First-principles data

[HSE06+D3(BJ)] Hf3S3Se2Te [P3m1, no. 156] (remark: doubtful: it includes the strain energy of another functional's geometry): ΔHf = -1.6 eV/atom
[DFT (PBEsol)] Pb2GeS2Se [I4/mmm]: calculated Eg^dir = 0.221 eV